amorphous In-Ga oxide (In:Ga = 1:2), O atom (neighbours Ga at 1.86 Å (which has 4 O), In at 2.06 Å (4 O), In at 2.14 Å (5 O)), defect-free, quenched sample 8, 1 eV broadening, energy scale calibrated to ZnO's measured peak | r2SCAN with a full core hole (remark: not checked against measurements; a learned potential made the glass) | O K-edge XAS peak cross-section (1st of 3 peaks) 0.94 Mb | maximum cross-section σ<sub>max</sub> of O K-edge absorption peak 2 of 3 0.79 Mb | maximum cross-section of the 3rd of 3 peaks in the O K-edge absorption spectrum 0.56 Mb
unsupported 8-cation-layer HfO<sub>2</sub> (112) slab cleaved from the tetragonal P42/nmc phase, reference cell for hkl: 3.6 × 3.6 × 5.2 Å, adsorbate loading per face: 1 H<sub>2</sub>O per 36 Å² | PBEsol on r2SCAN+rVV10 geometries (remark: not checked against measurements; it may have no barrier to the lower form; sensitive to the arrangement of H; only metastable) | size of the vacuum-level shift from one face to the other 0.01 eV
rutile TiO2 (space group P42/mnm), Co on Ti's site, charge 0, spin 1/2, about C1 symmetry, nucleus: O with 3 Ti at 1.92 to 2.01 Å, 4.05 Å from the atom with the most spin | r2SCAN on HSE06 geometries (remark: a lower, rearranged state exists; in a test radical the isotropic part was over 25% off the all-electron value) | ¹⁷O A<sub>iso</sub> -0.74 MHz | anisotropic ¹⁷O hyperfine coupling constant b (A∥ = a + 2b) -0.81 MHz
cubic Al<sub>2</sub>Au (space group No. 225), Nb diffusion via vacancies, substitutional on the Al site, paired with an Al vacancy, chemical potentials limited by the elemental phases or spontaneous vacancy formation, competing compounds neglected | optB86b-vdW on r2SCAN geometries (remark: the same calculation in r2SCAN missed its lab check; diffusion in real samples may be far faster) | E<sub>a</sub> for diffusion, equilibrium c<sub>v</sub>, Au-rich 1.98 eV | E<sub>a</sub> for diffusion, equilibrium c<sub>v</sub>, Al-rich 2.64 eV
hydrogen-terminated silicon (100)-(2×1) with singly capped dimer atoms, modified by adding 5.1 × 10¹⁴ cm⁻² of HCl, recoil ejection of H from the surface, H atom 1.55 Å below the topmost atom, with 1 H-Si bond to the surface, 4.123 eV recoil along the outward surface normal, 1.18 nm² cell, 0 K, single trajectory | r2SCAN molecular dynamics | potential energy change ΔV at 1.98 fs along the trajectory 0.75 eV | potential energy change ΔV at 4.31 fs along the trajectory 2.03 eV | potential energy change ΔV at 7.44 fs along the trajectory 3.01 eV | potential energy change ΔV at 12.57 fs along the trajectory 3.49 eV | potential energy change ΔV at 25.32 fs along the trajectory 3.79 eV | potential energy change ΔV at 62.42 fs along the trajectory 3.88 eV
amorphous In-Zn mixed oxide with a molar In-to-Zn ratio of 1:1, In atom (bonded to 6 O; 3.24 Å from the defect) at interstitial H (charge -1; as H on metal; nearest metals Zn at 1.6 Å, In at 1.9 Å, Zn at 2.2 Å, In at 3.2 Å and In at 3.2 Å) | DFT (r2SCAN) (remark: such values missed their lab check, which had only other elements; a learned potential made the glass; usually not the lowest form at this charge) | QCC C_Q for In-115 172 MHz | η (EFG) 0.49
amorphous SiO2 with 4.1 Si-CH3 per nm², C atom (in a molecule with no bond to the surface; bonded to H, 2 C and Hf; one of 8 alike) of intact adsorbed Hf(MeCp)2Me(OMe), coverage 0.69 per nm² | r2SCAN+rVV10 (remark: one small patch, and a learned potential made the glass) | d<sub>min</sub>(C–C) 1.41 angstrom | largest bonded C–C distance 1.42 angstrom | Δz above the uppermost heavy atom of the adsorbate-free surface 3.9 angstrom
cubic SiC (space group No. 216), substitutional In on the Si site at the C core of the Lomer edge dislocation, Burgers vector 1/2⟨110⟩, line along ⟨110⟩, glide plane (001), core structure: 5/7 ring, one defect per 12.3 Å of line | DFT (r2SCAN) (remark: the crystal between the cell's cores is strongly sheared) | nearest-neighbor distance of In at the dislocation core, charge state -1 2.21 angstrom | Löwdin atomic charge of In at the dislocation core (defect charge state -1) 0.65 e | distance from the dislocation core center to the most stable site, q = -1 3.0 angstrom | excess Voronoi cell volume in the defect-free core at its preferred segregation site (charge state -1) 19.8 %